Relaxed structures from a DFT study of these cases:
- an N vacancy with added 2 H near the interface of pseudomorphic Al0.25Ga0.75N on GaN(0001)
- an N vacancy near the interface of pseudomorphic Al0.25Ga0.75N on GaN(0001)

They can include metastable forms and reference structures, such as a clean host or a free molecule. Learned potentials proposed many of the starting structures, and made any amorphous part.

A periodic cell (Al20Ga140H2N159, charge +3), relaxed in HSE06:
321
Lattice="12.7344 0 0 0 11.0283 0 0 0 25.7721" pbc="T T T"
N 3.182 1.84 0.682
N 6.366 1.84 0.716
N 9.549 1.838 0.676
N 12.732 1.843 0.728
N 1.587 4.593 0.731
N 4.774 4.593 0.723
N 7.955 4.594 0.718
N 11.144 4.593 0.728
N -0.001 7.35 0.681
N 3.18 7.353 0.724
N 6.365 7.353 0.672
N 9.549 7.354 0.718
N 1.592 10.109 0.72
N 4.772 10.108 0.716
N 7.958 10.108 0.715
N 11.138 10.109 0.718
Ga 1.594 0.921 1.332
Ga 4.772 0.92 1.328
Ga 7.96 0.92 1.328
Ga 11.134 0.921 1.331
Ga 3.182 3.672 1.338
Ga 6.366 3.674 1.34
Ga 9.546 3.67 1.331
Ga 1.586 6.435 1.338
Ga 4.781 6.437 1.329
Ga 7.951 6.437 1.328
Ga 11.142 6.437 1.331
Ga 3.184 9.192 1.342
Ga 6.366 9.185 1.33
Ga 9.546 9.191 1.341
Ga 12.732 9.187 1.327
Ga 12.732 3.676 1.354
N 1.588 0.917 3.301
N 4.772 0.917 3.291
N 7.954 0.917 3.29
N 11.136 0.918 3.299
N 3.176 3.675 3.315
N 6.362 3.672 3.299
N 9.544 3.673 3.299
N 12.731 3.675 3.332
N 1.587 6.429 3.315
N 4.776 6.434 3.293
N 7.95 6.434 3.29
N 11.136 6.433 3.3
N 3.182 9.19 3.3
N 6.363 9.187 3.293
N 9.543 9.19 3.298
N 12.73 9.188 3.29
Ga 3.186 1.827 3.908
Ga 6.364 1.835 3.915
Ga 9.539 1.833 3.911
Ga 12.728 1.825 3.912
Ga 1.589 4.595 3.926
Ga 4.78 4.599 3.908
Ga 7.949 4.598 3.91
Ga 11.127 4.598 3.912
Ga 3.19 7.355 3.908
Ga 6.365 7.354 3.92
Ga 9.537 7.354 3.91
Ga 12.724 7.358 3.908
Ga 1.588 10.101 3.911
Ga 4.776 10.108 3.915
Ga 7.952 10.109 3.915
Ga 11.135 10.103 3.909
N 3.187 1.822 5.876
N 6.361 1.837 5.882
N 9.536 1.832 5.875
N 12.725 1.823 5.907
N 4.779 4.599 5.878
N 7.944 4.598 5.875
N 11.124 4.596 5.906
N 3.189 7.356 5.879
N 6.361 7.351 5.885
N 9.535 7.352 5.876
N 12.721 7.362 5.876
N 1.588 10.098 5.878
N 4.774 10.105 5.883
N 7.95 10.107 5.881
N 11.132 10.098 5.875
N 1.581 4.59 5.969
Ga 12.69 3.652 6.443
Ga 1.604 0.898 6.484
Ga 4.783 0.907 6.506
Ga 7.945 0.911 6.504
Ga 11.109 0.897 6.483
Ga 3.227 3.645 6.459
Ga 6.366 3.671 6.504
Ga 9.514 3.663 6.483
Ga 4.777 6.434 6.506
Ga 7.949 6.432 6.505
Ga 1.587 6.488 6.459
Ga 11.125 6.456 6.484
Ga 3.188 9.194 6.505
Ga 6.364 9.187 6.507
Ga 9.535 9.188 6.502
Ga 12.724 9.2 6.504
N 1.614 0.891 8.449
N 11.106 0.892 8.447
N 9.507 3.661 8.447
N 11.127 6.468 8.449
N 4.772 0.914 8.473
N 7.946 0.916 8.47
N 3.202 3.655 8.467
N 6.351 3.67 8.474
N 4.769 6.428 8.474
N 7.95 6.428 8.473
N 1.585 6.463 8.468
N 3.185 9.182 8.476
N 6.362 9.186 8.473
N 9.534 9.19 8.47
N 12.729 9.193 8.473
N 12.705 3.661 8.644
Ga 1.615 4.611 8.663
Ga 12.726 1.694 9.016
Ga 11.011 4.663 9.016
Ga 3.189 1.813 9.101
Ga 6.362 1.832 9.104
Ga 9.529 1.828 9.093
Ga 4.787 4.604 9.105
Ga 7.929 4.596 9.101
Ga 3.203 7.359 9.106
Ga 6.364 7.355 9.102
Ga 9.522 7.367 9.103
Ga 12.713 7.367 9.1
Ga 1.597 10.085 9.104
Ga 4.78 10.106 9.103
Ga 7.945 10.11 9.103
Ga 11.121 10.088 9.101
Ga 12.66 3.635 10.903
N 12.728 1.771 11.01
N 11.081 4.625 11.009
N 3.184 1.834 11.061
N 6.365 1.836 11.067
N 9.55 1.84 11.053
N 4.771 4.601 11.069
N 7.956 4.597 11.064
N 3.187 7.35 11.069
N 9.552 7.348 11.067
N 6.366 7.351 11.063
N 12.731 7.358 11.06
N 1.59 10.113 11.07
N 4.78 10.109 11.065
N 7.955 10.111 11.066
N 11.138 10.108 11.064
N 1.534 4.564 11.393
Ga 1.601 0.918 11.7
Ga 4.787 0.908 11.71
Ga 7.955 0.915 11.705
Ga 11.118 0.91 11.695
Ga 3.263 3.63 11.723
Ga 6.377 3.671 11.692
Ga 9.53 3.665 11.694
Ga 4.787 6.44 11.716
Ga 7.955 6.436 11.705
Ga 11.141 6.445 11.699
Ga 1.592 6.528 11.723
Ga 3.193 9.205 11.694
Ga 6.371 9.187 11.708
Ga 9.542 9.19 11.693
Ga 12.726 9.206 11.707
H 1.248 4.4 12.361
N 6.383 3.674 13.639
N 3.187 9.213 13.641
N 9.559 9.19 13.641
N 4.743 0.948 13.668
N 7.998 0.94 13.664
N 1.613 0.972 13.662
N 11.121 0.952 13.657
N 3.199 3.646 13.69
N 9.573 3.64 13.656
N 11.201 6.429 13.661
N 1.573 6.466 13.689
N 4.812 6.456 13.675
N 7.94 6.451 13.666
N 0.005 9.157 13.668
N 6.372 9.161 13.667
H 12.636 3.619 13.889
Al 3.196 1.835 14.307
Ga 6.376 1.837 14.3
Al 9.547 1.836 14.286
Ga 4.838 4.61 14.316
Ga 7.956 4.603 14.299
Al 0.002 7.365 14.305
Ga 3.228 7.404 14.316
Al 6.381 7.364 14.284
Ga 9.545 7.365 14.298
Ga 1.597 10.106 14.302
Ga 4.79 10.121 14.3
Ga 7.964 10.112 14.296
Ga 11.138 10.097 14.3
Ga 12.726 1.727 14.352
Ga 11.043 4.648 14.351
Ga 1.85 4.747 14.457
N 3.189 1.843 16.183
N 9.559 1.843 16.168
N 0.007 1.885 16.249
N 6.374 1.878 16.245
N 7.941 4.58 16.242
N 11.187 4.581 16.248
N 0.007 7.36 16.182
N 6.376 7.355 16.17
N 9.563 7.389 16.241
N 1.627 10.103 16.244
N 4.752 10.097 16.245
N 7.997 10.095 16.242
N 11.119 10.102 16.242
N 1.579 4.59 16.292
N 4.815 4.583 16.255
N 3.191 7.395 16.255
Ga 1.617 0.924 16.885
Ga 4.783 0.922 16.872
Ga 7.969 0.923 16.865
Ga 11.124 0.924 16.88
Al 0.003 3.68 16.878
Ga 3.223 3.651 16.909
Al 6.381 3.676 16.866
Ga 9.546 3.661 16.879
Ga 4.798 6.447 16.878
Ga 7.958 6.442 16.867
Ga 1.589 6.483 16.909
Ga 11.156 6.457 16.884
Ga 0.003 9.197 16.874
Al 3.194 9.204 16.867
Ga 6.376 9.185 16.865
Al 9.554 9.195 16.859
N 0.007 3.681 18.747
N 6.374 3.681 18.745
N 3.187 9.197 18.746
N 9.558 9.194 18.74
N 1.628 0.944 18.819
N 4.748 0.942 18.814
N 7.998 0.942 18.809
N 11.117 0.943 18.814
N 3.192 3.642 18.832
N 9.559 3.643 18.814
N 1.565 6.46 18.832
N 4.813 6.457 18.817
N 7.933 6.455 18.81
N 11.181 6.455 18.817
N 0.005 9.158 18.814
N 6.372 9.157 18.81
Al 3.192 1.837 19.439
Ga 6.374 1.85 19.431
Al 9.554 1.841 19.43
Ga 0.004 1.85 19.439
Ga 1.591 4.596 19.444
Ga 4.796 4.598 19.441
Ga 7.957 4.597 19.432
Ga 11.154 4.595 19.438
Al 0.002 7.361 19.439
Ga 3.195 7.37 19.441
Al 6.375 7.358 19.427
Ga 9.553 7.366 19.431
Ga 1.604 10.108 19.437
Ga 4.776 10.109 19.431
Ga 7.971 10.109 19.426
Ga 11.138 10.108 19.433
N 3.186 1.84 21.316
N 9.555 1.841 21.309
N 0.002 7.356 21.316
N 6.371 7.355 21.308
N 0.003 1.879 21.382
N 6.371 1.878 21.378
N 1.562 4.58 21.385
N 4.811 4.58 21.384
N 7.931 4.579 21.378
N 11.179 4.579 21.381
N 3.187 7.393 21.384
N 9.555 7.392 21.378
N 1.626 10.094 21.382
N 4.746 10.094 21.378
N 7.995 10.094 21.374
N 11.114 10.095 21.379
Ga 1.602 0.927 21.993
Ga 4.772 0.925 21.989
Ga 7.97 0.925 21.985
Ga 11.137 0.927 21.989
Al 0.003 3.679 21.994
Ga 3.188 3.67 21.993
Al 6.371 3.678 21.989
Ga 9.553 3.67 21.989
Ga 1.587 6.442 21.993
Ga 4.788 6.442 21.991
Ga 7.954 6.441 21.986
Ga 11.152 6.441 21.991
Ga 0.002 9.185 21.992
Al 3.187 9.194 21.991
Ga 6.371 9.184 21.984
Al 9.553 9.193 21.986
N 1.626 0.942 23.944
N 4.741 0.941 23.94
N 7.994 0.94 23.936
N 11.11 0.941 23.941
N 3.183 3.639 23.944
N 9.552 3.639 23.94
N 0.001 3.678 23.883
N 6.368 3.678 23.877
N 1.558 6.453 23.944
N 4.81 6.454 23.942
N 7.926 6.454 23.937
N 11.178 6.453 23.943
N 0 9.152 23.942
N 3.184 9.191 23.879
N 6.368 9.152 23.935
N 9.552 9.192 23.875
Ga 0 1.845 24.543
Ga 6.368 1.844 24.535
Al 9.551 1.839 24.547
Ga 1.588 4.594 24.544
Ga 4.78 4.594 24.539
Ga 7.955 4.595 24.536
Ga 11.147 4.594 24.542
Ga 3.184 7.359 24.54
Al 6.368 7.354 24.545
Ga 9.55 7.359 24.536
Ga 1.597 10.108 24.538
Ga 4.773 10.108 24.535
Ga 7.963 10.108 24.534
Ga 11.137 10.108 24.537
Al 3.184 1.84 24.551
Al 0 7.353 24.551

A periodic cell (Al20Ga140H2N159, charge +2, net moment 1 μB), relaxed in HSE06:
321
Lattice="12.7344 0 0 0 11.0283 0 0 0 25.7721" pbc="T T T"
N 0.001 1.838 0.72
N 3.184 1.837 0.675
N 6.367 1.838 0.718
N 9.551 1.836 0.669
N 1.591 4.591 0.72
N 4.777 4.591 0.719
N 7.957 4.592 0.716
N 11.145 4.591 0.717
N 0.001 7.349 0.672
N 6.367 7.35 0.672
N 3.184 7.35 0.719
N 9.551 7.353 0.713
N 1.594 10.107 0.717
N 4.775 10.107 0.715
N 7.962 10.106 0.712
N 11.14 10.105 0.714
Ga 1.598 0.919 1.334
Ga 4.771 0.919 1.333
Ga 7.965 0.918 1.329
Ga 11.136 0.918 1.33
Ga 0.001 3.674 1.348
Ga 3.184 3.668 1.336
Ga 6.368 3.674 1.347
Ga 9.551 3.667 1.33
Ga 1.587 6.432 1.334
Ga 4.782 6.432 1.335
Ga 7.956 6.434 1.331
Ga 11.146 6.434 1.33
Ga -0.001 9.181 1.329
Ga 3.185 9.187 1.341
Ga 6.369 9.182 1.329
Ga 9.55 9.187 1.344
N 1.597 0.913 3.298
N 4.774 0.913 3.296
N 7.964 0.911 3.288
N 11.139 0.911 3.29
N 0.003 3.671 3.307
N 3.185 3.668 3.302
N 6.368 3.671 3.305
N 9.552 3.666 3.289
N 1.59 6.424 3.298
N 4.78 6.425 3.298
N 7.961 6.428 3.29
N 11.144 6.427 3.29
N -0.001 9.179 3.288
N 3.186 9.182 3.294
N 6.37 9.181 3.288
N 9.551 9.181 3.299
Ga 3.187 1.831 3.924
Ga 6.373 1.828 3.91
Ga 9.55 1.831 3.918
Ga 12.731 1.827 3.91
Ga 1.595 4.587 3.924
Ga 4.777 4.588 3.925
Ga 7.965 4.591 3.914
Ga 11.139 4.59 3.914
Ga 3.185 7.345 3.912
Ga 6.374 7.346 3.917
Ga 9.552 7.344 3.92
Ga 12.731 7.344 3.918
Ga 1.592 10.095 3.909
Ga 4.779 10.098 3.911
Ga 7.961 10.102 3.917
Ga 11.143 10.099 3.914
N 3.189 1.829 5.902
N 6.377 1.823 5.871
N 9.55 1.829 5.879
N 12.73 1.82 5.874
N 1.598 4.58 5.907
N 4.777 4.582 5.906
N 7.968 4.587 5.877
N 11.141 4.586 5.879
N 3.185 7.343 5.875
N 6.377 7.343 5.878
N 9.554 7.338 5.884
N 12.731 7.338 5.88
N 1.593 10.085 5.87
N 4.78 10.09 5.873
N 7.963 10.098 5.88
N 11.142 10.092 5.876
Ga 1.584 0.89 6.47
Ga 4.796 0.895 6.482
Ga 7.965 0.904 6.505
Ga 11.133 0.899 6.492
Ga 3.188 3.664 6.513
Ga 6.388 3.657 6.487
Ga 9.553 3.664 6.505
Ga 12.722 3.656 6.483
Ga 1.592 6.436 6.49
Ga 4.782 6.439 6.487
Ga 7.964 6.421 6.508
Ga 11.142 6.42 6.509
Ga 3.188 9.179 6.501
Ga 6.375 9.179 6.504
Ga 9.551 9.175 6.506
Ga 12.731 9.176 6.5
N 1.581 0.872 8.428
N 4.806 0.884 8.444
N 4.786 6.45 8.449
N 7.964 0.904 8.469
N 11.129 0.892 8.454
N 12.714 3.643 8.457
N 6.401 3.652 8.452
N 9.558 3.66 8.475
N 1.589 6.44 8.46
N 7.962 6.415 8.475
N 11.145 6.412 8.48
N 3.19 9.174 8.47
N 6.378 9.178 8.468
N 9.549 9.169 8.472
N 12.729 9.171 8.466
N 3.189 3.66 8.576
Ga 3.189 1.721 8.999
Ga 12.728 1.787 9.041
Ga 1.519 4.62 9.016
Ga 4.866 4.633 9.012
Ga 6.379 1.818 9.095
Ga 9.551 1.822 9.095
Ga 7.98 4.583 9.106
Ga 11.135 4.579 9.099
Ga 3.189 7.342 9.097
Ga 9.551 7.336 9.103
Ga 12.725 7.346 9.101
Ga 6.385 7.352 9.1
Ga 1.587 10.071 9.091
Ga 4.79 10.081 9.099
Ga 7.964 10.098 9.101
Ga 11.138 10.087 9.093
N 0.004 1.743 10.997
N 3.189 1.77 10.992
Ga 3.21 3.642 10.96
N 4.817 4.607 11.01
N 6.366 1.828 11.059
N 9.553 1.829 11.059
N 1.562 4.573 11.053
N 7.973 4.581 11.075
N 11.17 4.567 11.093
N 0.007 7.332 11.065
N 3.184 7.324 11.062
N 6.37 7.341 11.062
N 9.556 7.327 11.068
N 1.596 10.079 11.055
N 4.781 10.098 11.063
N 7.958 10.102 11.064
N 11.141 10.08 11.056
Ga 12.732 3.552 11.607
Ga 1.6 0.88 11.673
Ga 4.788 0.904 11.701
Ga 7.962 0.91 11.701
Ga 11.124 0.882 11.675
Ga 6.379 3.659 11.69
Ga 9.562 3.659 11.707
Ga 1.593 6.426 11.705
Ga 4.78 6.434 11.702
Ga 7.959 6.424 11.705
Ga 11.15 6.424 11.701
Ga -0.001 9.174 11.697
Ga 3.191 9.174 11.685
Ga 6.372 9.181 11.703
Ga 9.546 9.173 11.685
H 2.969 3.829 12.912
N 1.639 0.924 13.638
N 11.089 0.919 13.642
N 6.351 3.685 13.64
N 3.192 9.201 13.635
N 9.537 9.2 13.636
N 4.73 0.961 13.661
N 7.984 0.957 13.663
N 9.587 3.658 13.678
N 1.568 6.497 13.671
N 4.802 6.452 13.665
N 7.924 6.453 13.668
N 11.164 6.488 13.668
N 6.364 9.167 13.665
N 12.73 9.168 13.661
N 3.098 3.685 13.901
H 0.019 4.226 14.074
Ga 12.726 1.731 14.232
Al 3.171 1.806 14.32
Ga 6.362 1.847 14.297
Al 9.549 1.844 14.279
Ga 4.815 4.634 14.343
Ga 7.944 4.605 14.297
Ga 3.206 7.388 14.303
Al 6.368 7.367 14.277
Ga 9.522 7.385 14.296
Al 12.727 7.386 14.288
Ga 1.599 10.088 14.29
Ga 4.778 10.122 14.29
Ga 7.953 10.126 14.288
Ga 11.126 10.092 14.29
Ga 11.03 4.723 14.386
Ga 1.592 4.777 14.488
N -0.001 1.919 16.174
N 3.181 1.852 16.191
N 6.362 1.887 16.245
N 9.546 1.855 16.165
N 7.923 4.589 16.243
N 6.362 7.364 16.167
N 9.546 7.404 16.245
N 12.733 7.369 16.177
N 1.618 10.112 16.238
N 4.743 10.108 16.24
N 7.985 10.106 16.239
N 11.11 10.11 16.238
N 4.807 4.594 16.272
N 11.153 4.604 16.284
N 3.182 7.406 16.252
N 1.561 4.621 16.361
Ga 11.128 0.944 16.845
Ga 1.593 0.942 16.858
Ga 4.772 0.931 16.871
Ga 7.961 0.933 16.858
Ga 3.198 3.675 16.904
Al 6.368 3.685 16.869
Ga 9.527 3.671 16.881
Al 12.719 3.697 16.879
Ga 1.582 6.5 16.923
Ga 4.784 6.46 16.879
Ga 7.946 6.452 16.863
Ga 11.144 6.479 16.89
Al 3.185 9.213 16.858
Ga 6.365 9.195 16.857
Al 9.544 9.209 16.854
Ga 12.729 9.206 16.864
N 6.365 3.687 18.749
N 3.18 9.206 18.742
N 9.548 9.204 18.738
N 4.741 0.949 18.814
N 7.989 0.949 18.806
N 1.614 0.954 18.801
N 11.112 0.954 18.792
N 3.184 3.649 18.835
N 9.544 3.65 18.818
N 12.725 3.683 18.752
N 1.557 6.477 18.848
N 4.804 6.466 18.821
N 7.924 6.463 18.809
N 11.173 6.468 18.825
N 6.364 9.164 18.806
N 12.731 9.168 18.809
Al 3.181 1.845 19.429
Al 9.548 1.847 19.42
Ga 6.367 1.856 19.428
Ga 12.728 1.855 19.434
Ga 1.579 4.604 19.435
Ga 4.785 4.605 19.438
Ga 7.947 4.604 19.432
Ga 11.142 4.603 19.434
Ga 3.188 7.381 19.443
Al 6.367 7.365 19.424
Ga 9.543 7.376 19.429
Al 12.728 7.374 19.442
Ga 1.596 10.119 19.424
Ga 4.768 10.116 19.427
Ga 7.962 10.117 19.421
Ga 11.131 10.12 19.419
N 3.18 1.843 21.309
N 9.55 1.844 21.302
N 6.366 7.36 21.306
N 12.73 7.364 21.318
N 6.366 1.882 21.376
N 12.732 1.882 21.378
N 1.556 4.584 21.381
N 4.807 4.585 21.383
N 7.925 4.584 21.378
N 11.172 4.585 21.379
N 3.184 7.399 21.386
N 9.547 7.398 21.376
N 1.622 10.1 21.373
N 4.742 10.098 21.375
N 7.989 10.098 21.371
N 11.108 10.101 21.369
Ga 1.597 0.93 21.988
Ga 4.766 0.93 21.985
Ga 7.965 0.93 21.982
Ga 11.132 0.93 21.985
Ga 3.181 3.673 21.986
Al 6.366 3.682 21.987
Ga 9.548 3.673 21.984
Al 12.732 3.683 21.988
Ga 1.582 6.446 21.988
Ga 4.784 6.446 21.989
Ga 7.949 6.445 21.986
Ga 11.146 6.446 21.988
Al 3.182 9.2 21.988
Ga 6.366 9.188 21.983
Al 9.549 9.199 21.981
Ga 12.731 9.193 21.986
N 1.625 0.942 23.938
N 4.74 0.942 23.936
N 7.992 0.942 23.933
N 11.108 0.942 23.935
N 3.183 3.639 23.937
N 9.55 3.639 23.935
N -0.001 3.679 23.876
N 6.366 3.678 23.875
N 1.557 6.455 23.939
N 4.809 6.456 23.939
N 7.924 6.456 23.936
N 11.175 6.456 23.937
N -0.001 9.155 23.936
N 3.182 9.194 23.876
N 6.366 9.153 23.934
N 9.55 9.194 23.869
Ga -0.001 1.846 24.539
Al 3.183 1.841 24.547
Ga 6.367 1.845 24.537
Al 9.55 1.84 24.544
Ga 1.587 4.594 24.539
Ga 4.779 4.594 24.538
Ga 7.954 4.595 24.536
Ga 11.146 4.595 24.537
Al -0.001 7.354 24.545
Ga 3.183 7.36 24.538
Al 6.367 7.355 24.546
Ga 9.55 7.361 24.535
Ga 1.595 10.11 24.538
Ga 4.771 10.11 24.536
Ga 7.963 10.109 24.533
Ga 11.136 10.109 24.536

A periodic cell (Al20Ga140H2N159, charge +2, net moment 1 μB), relaxed in HSE06:
321
Lattice="12.7344 0 0 0 11.0283 0 0 0 25.7721" pbc="T T T"
N 0 1.84 0.719
N 3.184 1.839 0.674
N 6.367 1.84 0.718
N 9.551 1.837 0.67
N 1.591 4.593 0.72
N 4.777 4.593 0.718
N 7.957 4.593 0.716
N 11.146 4.593 0.716
N 0.001 7.351 0.672
N 3.184 7.353 0.718
N 6.367 7.351 0.67
N 9.551 7.354 0.713
N 1.593 10.109 0.714
N 4.774 10.109 0.715
N 7.962 10.107 0.714
N 11.14 10.107 0.714
Ga 1.597 0.922 1.333
Ga 4.77 0.922 1.332
Ga 7.966 0.92 1.33
Ga 11.137 0.92 1.331
Ga 0.001 3.676 1.347
Ga 3.184 3.67 1.336
Ga 6.368 3.676 1.346
Ga 9.551 3.669 1.33
Ga 1.587 6.435 1.333
Ga 4.782 6.435 1.332
Ga 7.956 6.436 1.329
Ga 11.146 6.436 1.329
Ga -0.001 9.185 1.329
Ga 3.184 9.191 1.339
Ga 6.369 9.185 1.329
Ga 9.551 9.19 1.345
N 1.598 0.924 3.297
N 4.775 0.924 3.296
N 7.967 0.921 3.29
N 11.142 0.922 3.291
N 0.005 3.68 3.307
N 3.187 3.677 3.303
N 6.371 3.68 3.304
N 9.555 3.675 3.29
N 1.591 6.436 3.298
N 4.783 6.435 3.295
N 7.963 6.437 3.289
N 11.145 6.437 3.289
N 0.001 9.193 3.289
N 3.186 9.196 3.293
N 6.372 9.192 3.288
N 9.554 9.193 3.301
Ga -0.001 1.837 3.912
Ga 3.187 1.84 3.925
Ga 6.375 1.837 3.91
Ga 9.554 1.841 3.923
Ga 1.597 4.598 3.923
Ga 4.78 4.599 3.92
Ga 7.968 4.601 3.913
Ga 11.141 4.601 3.913
Ga 3.189 7.359 3.906
Ga 6.377 7.357 3.915
Ga 9.554 7.355 3.92
Ga 12.731 7.359 3.914
Ga 1.593 10.11 3.913
Ga 4.781 10.109 3.912
Ga 7.963 10.112 3.919
Ga 11.145 10.113 3.92
N 3.189 1.843 5.904
N 6.38 1.839 5.872
N 9.557 1.845 5.887
N 12.733 1.839 5.876
N 1.602 4.601 5.907
N 4.784 4.601 5.9
N 7.974 4.604 5.876
N 11.144 4.604 5.878
N 3.193 7.369 5.866
N 6.383 7.361 5.875
N 9.558 7.358 5.885
N 12.729 7.364 5.875
N 1.594 10.111 5.877
N 4.785 10.11 5.874
N 7.967 10.115 5.882
N 11.145 10.117 5.885
Ga 1.582 0.915 6.488
Ga 4.798 0.914 6.486
Ga 7.969 0.92 6.508
Ga 11.143 0.922 6.511
Ga 3.198 3.68 6.503
Ga 6.394 3.674 6.482
Ga 9.558 3.681 6.508
Ga 12.723 3.674 6.48
Ga 7.969 6.439 6.507
Ga 11.145 6.439 6.507
Ga 1.596 6.468 6.47
Ga 4.787 6.46 6.479
Ga 0 9.199 6.506
Ga 3.19 9.204 6.502
Ga 6.379 9.197 6.504
Ga 9.556 9.194 6.511
N 4.806 0.909 8.449
N 6.411 3.671 8.447
N 1.596 6.493 8.429
N 4.792 6.477 8.441
N 1.572 0.912 8.457
N 7.969 0.924 8.473
N 11.149 0.928 8.482
N 9.565 3.68 8.478
N 12.721 3.676 8.454
N 7.97 6.438 8.473
N 11.15 6.435 8.478
N 3.19 9.212 8.471
N 6.381 9.2 8.469
N 9.558 9.194 8.479
N 12.733 9.204 8.472
N 3.205 3.683 8.559
Ga 3.192 1.748 9.011
Ga 1.54 4.669 8.952
Ga 4.881 4.659 8.999
Ga 6.383 1.838 9.098
Ga 9.554 1.842 9.104
Ga 12.733 1.843 9.096
Ga 7.986 4.605 9.103
Ga 11.139 4.603 9.1
Ga 3.198 7.376 9.086
Ga 6.391 7.374 9.099
Ga 9.558 7.358 9.106
Ga 12.728 7.376 9.095
Ga 1.587 10.106 9.106
Ga 4.795 10.106 9.102
Ga 7.969 10.117 9.104
Ga 11.144 10.117 9.105
Ga 3.208 3.702 10.922
N 1.609 4.679 10.937
N 3.184 1.821 11.012
N 4.832 4.633 10.997
N 3.202 7.373 11.05
N 6.367 1.843 11.062
N 9.551 1.841 11.066
N 0.007 1.872 11.098
N 7.976 4.599 11.066
N 11.171 4.589 11.099
N 9.564 7.345 11.072
N 0.003 7.364 11.058
N 6.377 7.359 11.059
N 1.59 10.133 11.075
N 4.784 10.126 11.064
N 7.962 10.113 11.067
N 11.149 10.122 11.069
Ga 0.085 3.729 11.589
Ga 1.591 0.938 11.714
Ga 4.784 0.928 11.707
Ga 7.959 0.917 11.706
Ga 11.131 0.924 11.705
Ga 6.384 3.675 11.687
Ga 9.554 3.668 11.704
Ga 7.963 6.437 11.704
Ga 11.155 6.437 11.707
Ga 1.61 6.484 11.677
Ga 4.786 6.455 11.697
Ga 3.192 9.212 11.688
Ga 6.373 9.195 11.704
Ga 9.553 9.19 11.69
Ga 12.732 9.2 11.705
H 3.334 3.529 12.883
N 6.352 3.668 13.635
N 1.578 6.483 13.637
N 3.178 9.204 13.639
N 9.538 9.163 13.64
N 4.72 0.935 13.668
N 7.966 0.925 13.668
N 11.071 0.894 13.667
N 1.584 0.965 13.684
N 9.507 3.618 13.666
N 4.806 6.448 13.66
N 7.923 6.438 13.667
N 11.184 6.396 13.676
N 12.722 9.142 13.668
N 6.359 9.152 13.664
N 3.227 3.615 13.881
H 12.226 3.365 14.003
Ga 1.627 4.658 14.241
Ga 6.35 1.831 14.298
Al 9.518 1.814 14.288
Ga 7.925 4.588 14.297
Ga 9.535 7.34 14.297
Al 12.731 7.341 14.28
Ga 3.204 7.375 14.295
Al 6.37 7.356 14.276
Ga 1.579 10.085 14.298
Ga 4.776 10.103 14.295
Ga 7.95 10.097 14.293
Ga 11.115 10.064 14.299
Ga 12.66 1.687 14.381
Al 3.172 1.767 14.361
Ga 4.846 4.632 14.355
Ga 10.985 4.603 14.373
N 3.169 1.808 16.22
N 9.538 1.825 16.175
N 6.352 1.865 16.248
N 1.525 4.555 16.182
N 7.914 4.564 16.246
N 6.359 7.342 16.166
N 12.724 7.338 16.164
N 3.175 7.374 16.24
N 9.543 7.372 16.243
N 1.611 10.079 16.244
N 4.737 10.08 16.245
N 7.98 10.08 16.243
N 11.1 10.075 16.247
N 12.719 1.842 16.281
N 4.801 4.576 16.278
N 11.147 4.568 16.273
Ga 1.591 0.892 16.899
Ga 4.769 0.902 16.883
Ga 7.949 0.908 16.863
Ga 11.1 0.896 16.887
Ga 9.518 3.643 16.885
Ga 3.169 3.653 16.86
Al 6.359 3.662 16.875
Al 12.715 3.659 16.857
Ga 1.571 6.428 16.85
Ga 4.778 6.44 16.877
Ga 7.94 6.426 16.864
Ga 11.14 6.441 16.875
Al 3.176 9.179 16.857
Ga 6.36 9.17 16.861
Al 9.536 9.176 16.858
Ga 12.723 9.168 16.864
N 12.727 3.666 18.735
N 3.174 9.18 18.74
N 9.542 9.179 18.741
N 1.612 0.923 18.83
N 4.737 0.926 18.823
N 7.981 0.927 18.811
N 11.097 0.925 18.823
N 3.168 3.632 18.802
N 9.539 3.627 18.821
N 6.359 3.664 18.753
N 1.551 6.436 18.796
N 4.8 6.446 18.817
N 7.918 6.441 18.81
N 11.167 6.442 18.814
N 6.359 9.143 18.809
N 12.726 9.141 18.809
Al 3.176 1.829 19.425
Ga 6.361 1.835 19.434
Al 9.537 1.825 19.432
Ga 12.722 1.837 19.431
Ga 1.574 4.582 19.427
Ga 4.772 4.583 19.424
Ga 7.941 4.584 19.433
Ga 11.141 4.581 19.426
Al 6.361 7.345 19.425
Al 12.728 7.341 19.421
Ga 3.174 7.351 19.424
Ga 9.54 7.351 19.427
Ga 1.591 10.089 19.434
Ga 4.761 10.092 19.429
Ga 7.957 10.095 19.424
Ga 11.126 10.089 19.43
N 3.178 1.833 21.307
N 9.544 1.83 21.311
N 6.362 7.345 21.307
N 12.731 7.344 21.303
N 6.362 1.868 21.38
N 12.727 1.87 21.377
N 1.553 4.569 21.373
N 4.8 4.569 21.373
N 7.92 4.57 21.379
N 11.17 4.569 21.373
N 3.176 7.382 21.372
N 9.545 7.382 21.375
N 1.618 10.082 21.379
N 4.737 10.082 21.377
N 7.985 10.084 21.374
N 11.105 10.082 21.376
Ga 1.594 0.917 21.983
Ga 4.761 0.916 21.984
Ga 7.96 0.915 21.987
Ga 11.129 0.915 21.985
Ga 3.178 3.661 21.985
Al 6.36 3.67 21.985
Ga 9.545 3.661 21.985
Al 12.728 3.67 21.986
Ga 1.579 6.43 21.985
Ga 4.777 6.431 21.981
Ga 7.946 6.432 21.985
Ga 11.146 6.431 21.982
Al 3.178 9.182 21.985
Ga 6.362 9.175 21.983
Al 9.545 9.183 21.983
Ga 12.729 9.172 21.985
N 1.623 0.936 23.935
N 4.737 0.935 23.936
N 7.99 0.935 23.937
N 11.106 0.934 23.935
N 3.18 3.633 23.936
N 9.548 3.633 23.935
N 6.363 3.672 23.874
N 12.732 3.672 23.874
N 1.555 6.448 23.936
N 4.806 6.449 23.934
N 7.922 6.449 23.935
N 11.175 6.449 23.933
N 6.364 9.147 23.935
N 12.731 9.146 23.935
N 3.18 9.185 23.874
N 9.548 9.186 23.871
Al 3.181 1.835 24.546
Ga 6.364 1.84 24.537
Al 9.548 1.834 24.544
Ga 12.732 1.84 24.537
Ga 1.585 4.589 24.538
Ga 4.777 4.589 24.537
Ga 7.952 4.589 24.535
Ga 11.145 4.589 24.536
Al 6.364 7.349 24.544
Al 12.732 7.348 24.545
Ga 3.181 7.353 24.536
Ga 9.549 7.354 24.534
Ga 1.593 10.104 24.534
Ga 4.769 10.104 24.534
Ga 7.961 10.102 24.535
Ga 11.135 10.102 24.535
